DFT results

Calculations on gaseous B(OMe) (name: methoxoboron) with ωB97M-V//ωB97X-D3(BJ) (remark: not checked against measurements) yield a vertical ionization energy of 9.39 eV and an IE_ad of 9.06 eV.
With CCSD(T)//ωB97X-D3(BJ), we obtain for gaseous AlMe2(NMe2) (name: (dimethylamido)dimethylaluminium) a vertical ionization energy of 8.27 eV.
With r2SCAN-D4//ωB97X-D3(BJ), we obtain for gaseous AsH(SiH3) (name: hydrido(silyl)arsenic) (remark: not checked against measurements) a vertical ionization energy of 9.20 eV, an IP_ad (cation rearranges during geometry optimization) of 8.13 eV, a VEA of 1.55 eV, an adiabatic electron affinity EA_ad of 1.71 eV and a VDE (anion) of 1.81 eV.
With PBE0-D3(BJ)//ωB97X-D3(BJ), we obtain for gaseous GaH(NEtMe) (name: (ethylmethylamido)hydridogallium) (remark: not checked against measurements) a vertical ionization energy of 7.56 eV, an IE_ad of 6.29 eV, a VEA of 0.68 eV, an adiabatic electron affinity EA_ad of 1.26 eV and a VDE (anion) of 1.60 eV.
Calculations on gaseous RuCl2Br2 (name: dibromodichlororuthenium) with ωB97M-V//ωB97X-D3(BJ) (remark: not checked against measurements) yield a vertical ionization energy of 9.55 eV, an IE_ad of 9.50 eV, a VEA of 3.13 eV, an adiabatic electron affinity EA_ad of 4.15 eV and a VDE (anion) of 4.94 eV.
Calculations on gaseous CuCp (name: (cyclopentadienyl)copper) with r2SCAN-D4//ωB97X-D3(BJ) (remark: not checked against measurements) yield a vertical ionization energy of 7.44 eV, an IE_ad of 7.34 eV and a VEA of 1.00 eV.
Calculations on gaseous Rh(iPr-amd)(CO)2 (name: dicarbonyl(N,N'-diisopropylacetamidinato)rhodium) with r2SCAN-D4//ωB97X-D3(BJ) (remark: not checked against measurements) yield a vertical ionization energy of 7.24 eV, an IE_ad of 6.95 eV, an adiabatic electron affinity EA_ad of 0.58 eV and a VDE (anion) of 1.49 eV.
Calculations on gaseous [Cu(iPr-amd)]2 (name: (N,N'-diisopropylacetamidinato)copper dimer) with r2SCAN-D4//ωB97X-D3(BJ) (remark: not checked against measurements; the double hybrid and the other functionals disagree) yield a vertical ionization energy of 5.78 eV and an IE_ad of 5.86 eV.
Calculations on gaseous TiCl4(NMe3) (name: tetrachloro(trimethylamine)titanium) with PBE0-D3(BJ)//ωB97X-D3(BJ) (remark: not checked against measurements) yield a vertical ionization energy of 10.05 eV, a first adiabatic ionization energy (cation fragmented but still loosely held together) of 7.95 eV, a VEA of 2.08 eV, an adiabatic electron affinity EA_ad of 2.59 eV and a VDE (anion) of 2.95 eV.
With r2SCAN-D4//ωB97X-D3(BJ), we obtain for gaseous Ca(O2CH)2 (name: bis(formato)calcium) (remark: not checked against measurements) a vertical ionization energy of 9.87 eV, an IP_ad (cation rearranges during geometry optimization) of 9.69 eV, an adiabatic electron affinity EA_ad of 0.36 eV and a VDE (anion) of 0.73 eV.
With B2GP-PLYP-D3(BJ)//ωB97X-D3(BJ), we obtain for gaseous NEtMe (name: ethylmethylaminyl radical) (remark: not checked against measurements; spin-contaminated) a vertical ionization energy of 9.42 eV.
Calculations on gaseous GeH2(SiH3) (name: dihydrido(silyl)germanium) with PBE0-D3(BJ)//ωB97X-D3(BJ) (remark: not checked against measurements) yield a vertical ionization energy of 8.21 eV, an IE_ad of 7.52 eV, a VEA of 1.17 eV, an adiabatic electron affinity EA_ad of 1.94 eV and a VDE (anion) of 2.58 eV.
With r2SCAN-D4//ωB97X-D3(BJ), we obtain for gaseous PtH2 (name: platinum dihydride) (remark: not checked against measurements) a vertical ionization energy of 9.17 eV, an IE_ad of 9.17 eV, a VEA of 0.57 eV, an adiabatic electron affinity EA_ad of 0.95 eV and a VDE (anion) of 1.98 eV.
With B2GP-PLYP-D3(BJ)//ωB97X-D3(BJ), we obtain for gaseous AlMe2Br (name: bromodimethylaluminium) a vertical ionization energy of 9.92 eV and an IE_ad of 9.38 eV.
With B2GP-PLYP-D3(BJ)//ωB97X-D3(BJ), we obtain for gaseous InH2(SiMe3) (name: dihydrido(trimethylsilyl)indium) (remark: not checked against measurements) a vertical ionization energy of 8.54 eV, a first adiabatic ionization energy (cation fragmented but still loosely held together) of 6.37 eV, a VEA of 0.43 eV, an adiabatic electron affinity EA_ad of 0.64 eV and a VDE (anion) of 1.19 eV.
With B2GP-PLYP-D3(BJ)//ωB97X-D3(BJ), we obtain for gaseous LaEtCl2 (name: dichloro(ethyl)lanthanum) (remark: not checked against measurements) a vertical ionization energy of 8.55 eV, an IE_ad of 7.56 eV, a VEA of 0.80 eV, an adiabatic electron affinity EA_ad of 1.00 eV and a VDE (anion) of 1.19 eV.
With ωB97M-V//ωB97X-D3(BJ), we obtain for gaseous IrCp(C2Me2) (name: (2-butyne)(cyclopentadienyl)iridium) (remark: not checked against measurements) a vertical ionization energy of 7.54 eV, an IE_ad of 7.18 eV, an adiabatic electron affinity EA_ad of 0.01 eV and a VDE (anion) of 0.23 eV.
With ωB97M-V//ωB97X-D3(BJ), we obtain for gaseous SiMe2(OH) (name: hydroxodimethylsilicon) (remark: not checked against measurements) a vertical ionization energy of 7.22 eV, an IE_ad of 6.02 eV, a VEA of 0.35 eV, an adiabatic electron affinity EA_ad of 1.00 eV and a VDE (anion) of 1.55 eV.
Calculations on gaseous InCpCl2 (name: dichloro(cyclopentadienyl)indium) with ωB97M-V//ωB97X-D3(BJ) (remark: not checked against measurements) yield a vertical ionization energy of 9.09 eV, an IP_ad (cation rearranges during geometry optimization) of 8.42 eV, a VEA of 0.45 eV, an electron affinity (adiabatic, anion rearranged) of 1.97 eV and a vertical detachment energy of the rearranged anion of 3.33 eV.
With PBE0-D3(BJ)//ωB97X-D3(BJ), we obtain for gaseous GaH2(NHtBu) (name: (tert-butylamido)dihydridogallium) a vertical ionization energy of 8.49 eV.
Calculations on gaseous IrH(CO)3 (name: tricarbonylhydridoiridium) with CCSD(T)//ωB97X-D3(BJ) (remark: not checked against measurements) yield a vertical ionization energy of 8.72 eV, an IE_ad of 8.59 eV, a VEA of 1.10 eV, an adiabatic electron affinity EA_ad of 1.33 eV and a VDE (anion) of 1.36 eV.
Calculations on gaseous SnCl3(StBu) (name: (tert-butanethiolato)trichlorotin) with B2GP-PLYP-D3(BJ)//ωB97X-D3(BJ) (remark: not checked against measurements) yield a vertical ionization energy of 9.51 eV, an IE_ad of 9.07 eV, a VEA of 0.88 eV, an adiabatic electron affinity EA_ad of 2.03 eV and a VDE (anion) of 3.30 eV.
Calculations on gaseous IrO4 (name: iridium tetroxide) with CCSD(T)//ωB97X-D3(BJ) (remark: not checked against measurements; a large triples correction) yield a vertical ionization energy of 9.61 eV, an IE_ad of 9.75 eV, a VEA of 2.73 eV and a VDE (anion) of 3.14 eV.
Calculations on gaseous styrene with PBE0-D3(BJ)//ωB97X-D3(BJ) yield a vertical ionization energy of 8.32 eV and an IE_ad of 8.14 eV.